First-principles data

compound; symmetry; system; functional; remark; result
palladium; #225; C interstitial migration, CH₄ and H₂ partial pressures of 1 bar each, dilute-solution approximation, compound formation neglected; PBEsol + harmonic transition-state theory on rescaled r²SCAN geometries and vibrations; "the same calculation in r2SCAN missed its lab check on diffusivities; run without spin, though r2SCAN would give the crystal moments; beyond the dilute limit, so only a formal value"; log10 of the permeability in atoms/(m s) (800 °C) 15.8
copper dialuminide; #140; O interstitial migration, H₂O/H₂ atmosphere with 1 bar of each gas, along the fastest direction [001], extrapolated from the dilute regime assuming no compound forms; RPBE + harmonic transition-state theory on rescaled r²SCAN geometries and vibrations; "not checked against measurements; beyond the dilute limit, so only a formal value"; "log10 of the permeability in atoms/(m s) (100 °C) 20.6; log10 of the permeability in atoms/(m s) (400 °C) 20.5; log10 of the permeability in atoms/(m s) (800 °C) 20.6"
trinickel aluminide; #221; O interstitial migration, p(O₂) = 1 bar, dilute-solution approximation, compound formation neglected; RPBE + harmonic transition-state theory on rescaled r²SCAN geometries and vibrations; "not checked against measurements; run without spin, though r2SCAN would give the crystal moments"; "log10 of the permeability in atoms/(m s) (100 °C) 7.4; log10 of the permeability in atoms/(m s) (400 °C) 12.0; log10 of the permeability in atoms/(m s) (800 °C) 14.2"
OsAl; #221; F interstitial migration, p(F₂) = 1 bar, dilute-solution approximation, compound formation neglected; RPBE + harmonic transition-state theory on rescaled r²SCAN geometries and vibrations; not checked against measurements; "log10 of the permeability in atoms/(m s) (100 °C) -9.1; log10 of the permeability in atoms/(m s) (400 °C) 3.1; log10 of the permeability in atoms/(m s) (800 °C) 8.8"
Ru2Al3; I4/mmm; N migration by the interstitial mechanism, in the fastest direction, within the (001) plane, under 1 bar of N2, as if the solution stayed dilute and no compound formed; PBEsol + harmonic transition-state theory on rescaled r²SCAN geometries and vibrations; "not checked against measurements; reaching this path from the most stable site may cost more"; "log10 of the permeability in atoms/(m s) (100 °C) -2.3; log10 of the permeability in atoms/(m s) (400 °C) 6.6; log10 of the permeability in atoms/(m s) (800 °C) 10.8"
cobalt; #225; B interstitial migration, FM order, B₂H₆/H₂ atmosphere with 1 bar of each gas, extrapolated from the dilute limit with compound formation suppressed; r²SCAN + harmonic transition-state theory on rescaled RPBE geometries and vibrations; "the same calculation in RPBE missed its lab check on diffusivities; this functional tends to overestimate metals' moments"; "log10 of the permeability in atoms/(m s) (100 °C) -6.0; log10 of the permeability in atoms/(m s) (400 °C) 9.3"
TaN; P-6m2; O migration by the interstitial mechanism, in the fastest direction, along [001], under 1 bar of O2, as if the solution stayed dilute and no compound formed; r²SCAN+rVV10 + harmonic transition-state theory on rescaled r²SCAN geometries and vibrations; "not checked against measurements; a lower path may have been missed"; "log10 of the permeability in atoms/(m s) (100 °C) -39.9; log10 of the permeability in atoms/(m s) (400 °C) -14.2; log10 of the permeability in atoms/(m s) (800 °C) -2.3"
RuAl; Pm-3m; O migration by the interstitial mechanism, under 1 bar each of H2O and H2, as if the solution stayed dilute and no compound formed; RPBE + harmonic transition-state theory on rescaled r²SCAN geometries and vibrations; not checked against measurements; "log10 of the permeability in atoms/(m s) (100 °C) -23.8; log10 of the permeability in atoms/(m s) (400 °C) -4.0; log10 of the permeability in atoms/(m s) (800 °C) 5.4"
rhenium; #194; H interstitial migration, w/o tunneling, ∥ [001] (fastest axis), P_H₂ = 1 bar, hypothetical dilute solid solution with no compound formed; r²SCAN + harmonic transition-state theory; this method missed its lab check on activation energies; "log10 of the permeability in atoms/(m s) (100 °C) 10.4; log10 of the permeability in atoms/(m s) (400 °C) 14.3; log10 of the permeability in atoms/(m s) (800 °C) 16.1"
pentatitanium trisilicide; #193; O interstitial migration, along the fastest direction [001], p(O₂) = 1 bar, assuming a dilute solution and no compound formation; r²SCAN+rVV10 + harmonic transition-state theory on rescaled r²SCAN geometries and vibrations; "not checked against measurements; beyond the dilute limit, so only a formal value"; "log10 of the permeability in atoms/(m s) (100 °C) 60.2; log10 of the permeability in atoms/(m s) (400 °C) 40.9; log10 of the permeability in atoms/(m s) (800 °C) 32.1"
rhodium metal; #225; O interstitial migration, p(O₂) = 1 bar, dilute-solution approximation, compound formation neglected; r²SCAN+rVV10 + harmonic transition-state theory on rescaled r²SCAN geometries and vibrations; the same calculation in r2SCAN missed its lab check on diffusivities; "log10 of the permeability in atoms/(m s) (100 °C) -17.5; log10 of the permeability in atoms/(m s) (400 °C) -1.7; log10 of the permeability in atoms/(m s) (800 °C) 5.7"
nickel monoaluminide; #221; O interstitial migration, H₂O and H₂ partial pressures of 1 bar each, dilute-solution approximation, compound formation neglected; r²SCAN + harmonic transition-state theory; "not checked against measurements; rough, as the barrier is comparable to kT"; "log10 of the permeability in atoms/(m s) (100 °C) -4.1; log10 of the permeability in atoms/(m s) (400 °C) 6.7; log10 of the permeability in atoms/(m s) (800 °C) 11.9"